First-principles data

With PET-OMat-S (machine-learned potential), we obtain for BaFe2Sb2 [I4/mmm] (remark: not the ground state) a bulk modulus B of 57 GPa.